[HSE06] TiVC in R-3m, #166: density of states within about 0.2 eV of the Fermi level = 0.435 states/eV per atom
[mBEEF] Ba2PdCuSb2 in P-6m2, #187: density of states within about 0.2 eV of the Fermi level = 0.238 states/eV per atom